Task: estimate the LDA (VWN) result for cubic TiSrO₃ in Pm-3m.
Answer: calculated widest gap near the Fermi level 1.766 eV and calculated gap between filled and empty levels 1.766 eV
Experimentally, it has a band gap of 3.3 eV (perovskite).

Task: estimate the DFT-PBE result for the (100) surface of Ni2GeSi in Pmn21 (10.1 Å film) (remark: doubtful: it includes the strain energy of another functional's geometry).
Answer: surface energy 1.6 J/m²

Q: What does HSEsol give for a neutral Bi antisite on the Sb site in a sheet of BiSnSbTe₄ (28-atom cell) (remark: doubtful)?
A: The ionization potential is 5.4 eV.

Task: estimate the DFT-r2SCAN result for HfSiC₂ in P3m1 (remark: doubtful).
Answer: formation energy -0.2 eV per atom

Q: What does PBEsol+U give for NiMgO₂ in R-3m?
A: The net magnetic moment is 0.5 μB per atom.

Q: What does WC give for the (010) face of Au₂Ag in Immm (6.1 Å film) (remark: doubtful: it includes the strain energy of another functional's geometry)?
A: The surface energy is 1.4 J/m².

Task: estimate the PET-OMat-S (machine-learned potential) result for NiFe₅C₂ in C2.
Answer: shear modulus (Hill average) 74.15 GPa, Young's modulus (Hill average) 198.1 GPa, highest zone-centre vibration of the computed cell 630.6 cm⁻¹ and energy of mixing from Ni3C and Fe3C in the R-3c structure 9.877 meV/atom

Task: estimate the DFT-r2SCAN result for a neutral W monovacancy in Al₅W in P6₃22 (48-atom cell).
Answer: density of states within about 0.4 eV of the Fermi level 0.216 states/eV per atom

Q: What does PET-OMat-S (machine-learned potential) give for Pd₃Ir in P-3m1?
A: The formation energy is 0.1 eV per atom.

Task: estimate the PET-OMat-S (machine-learned potential) result for the (010) surface of MoMn in Cmmm (16.9 Å film).
Answer: surface energy 2.6 J/m²

Q: What does DFT-PBE give for Ir at a substitutional site in hcp Os (1 in 36)?
A: The density of states within about 0.4 eV of the Fermi level is 0.607 states/eV per atom.

Task: estimate the PW91 result for Ni₂CoSi₆ in I4/mmm.
Answer: density of states within about 0.2 eV of the Fermi level 0.168 states/eV per atom

Task: estimate the WC result for ordered TiSi₀.₅Ge₀.₅ in C2/m (remark: doubtful).
Answer: mean Fermi velocity 3.407 10⁵ m/s

Task: estimate the DFT-r2SCAN result for Se-site Br in Sn₃SeTe₂ in P-3m1 (1 in 4).
Answer: calculated gap between filled and empty levels 0.000 eV

Q: What does rSCAN give for CaF2-type CoSi₂?
A: The density of states within about 0.2 eV of the Fermi level is 0.321 states/eV per atom and the mean Fermi velocity is 7.884 10⁵ m/s.

Q: What does DFT-r2SCAN give for the (010) face of MoHfAs₄ in Cm (5.0 Å film) (remark: doubtful: it includes the strain energy of another functional's geometry)?
A: The surface energy is 1.6 J/m².

Task: estimate the GFN1-xTB (tight binding) result for an isolated sheet of W₂NbTaS₈.
Answer: density of states within about 0.4 eV of the Fermi level 0.525 states/eV per atom

Task: estimate the DFT-PBE result for a neutral O monovacancy (3-fold site) in ordered Hf₀.₇₅Ti₀.₂₅O₂ in P-43m (24-atom cell, from the pure elements) (remark: doubtful: it includes the strain energy of another functional's geometry).
Answer: formation energy 5.9 eV

Q: What does PBE0@PBE give for the (001) face of Ruddlesden-Popper PbBa₂O₄ in I4/mmm (13.3 Å film)?
A: The calculated smallest direct gap is 3.680 eV.

Q: What does DFT-r2SCAN give for the (001) face of Ni₂RuSi₆ in Immm (5.8 Å film)?
A: The density of states within about 0.2 eV of the Fermi level is 0.481 states/eV per atom.

Q: What does DFT-PBE give for Sn-site Fe in cassiterite (SnO₂) (1 in 8)?
A: The lattice constant a is 4.797 Å, the lattice constant c is 3.197 Å, the mean distance from the doped site to its 6 nearest neighbours is 1.956 Å and the change in volume per atom is -2.806 %.

Task: estimate the optB86b-vdW result for the (100) face of Si₃GeSn₂ in Imm2 (8.2 Å film, hydrogen-capped).
Answer: electron affinity 3.9 eV

Task: estimate the DFT (LDA) result for the (11-20) face of ZnCdSSe in P3m1 (6.1 Å film) (remark: doubtful: it includes the strain energy of another functional's geometry).
Answer: surface energy 0.4 J/m²

Task: estimate the DFT-PBEsol result for a neutral Pt monovacancy in AgPtSr₂As₂ in P-6m2 (24-atom cell) (remark: doubtful: the average over energy may be far from the value at the Fermi level itself, and can even change the other way).
Answer: density of states within about 0.4 eV of the Fermi level 0.271 states/eV per atom